## Ba1 P1 Pd2 Sb1 (Cm, #8)
LAK results
density of states within about 0.4 eV of the Fermi energy: 0.351 states/eV per atom

## TiAl₃ (titanium trialuminide) (C2/m, #12), hafnium substituting for titanium (Hf_{Ti}), 1 out of 6
PW91 results
density of states within about 0.4 eV of the Fermi energy: 0.570 states/eV per atom

## Al1 C3 Ta4 (P6₃/mmc, #194), mercury substituting for aluminum (Hg_{Al}), doped with 25% mercury
GGA-PBEsol results
density of states within about 0.4 eV of the Fermi energy: 0.284 states/eV per atom

## WVS2Se2 (P3m1), P substituting for S (next to 3 V), 12.5% P
rev-vdW-DF2 results
density of states within about 0.4 eV of the Fermi energy: 0.350 states/eV per atom
spin polarization near the Fermi level: -2.25 %
net μ_spin per cell: 2.463 Bohr magnetons
max. atomic spin moment ms: 0.697 Bohr magnetons

## AgCuAl (Imm2)
TPSS results
density of states within about 0.4 eV of the Fermi energy: 0.226 states/eV per atom

## Pt4Se5Te3 (P3m1), Bi substituting for Se (site 3 of 5), 20% Bi
PBE+D3(BJ) results
density of states within about 0.4 eV of the Fermi energy: 0.349 states/eV per atom

## A15 Ti₃Ir, neutral titanium-on-iridium antisite defect (Ti_{Ir}), supercell of 32 atoms
LAK results
remark: doubtful: the average over energy may be far from the value at the Fermi level itself, and can even change the other way
density of states within about 0.4 eV of the Fermi energy: 1.192 states/eV per atom

## body-centered cubic molybdenum
RPBE results
density of states within about 0.4 eV of the Fermi energy: 0.629 states/eV per atom

## RuO2 (P42/mnm), Bi substituting for Ru, 12.5% Bi
AM05 results
density of states within about 0.4 eV of the Fermi energy: 0.638 states/eV per atom

## Ge (germanium) (Ia3̄, #206), antimony at a substitutional site (Sb_{Ge}), doped with 3.12% antimony
GGA-PBEsol results
remark: doubtful
density of states within about 0.4 eV of the Fermi energy: 0.262 states/eV per atom

## Th3 Y1 (Pm3̄m, #221), neutral yttrium vacancy (V_{Y}), supercell of 32 atoms
r²SCAN results
density of states within about 0.4 eV of the Fermi energy: 1.536 states/eV per atom

## 4H-barium ruthenium trioxide
GGA-PBEsol results
remark: doubtful
density of states within about 0.4 eV of the Fermi energy: 0.588 states/eV per atom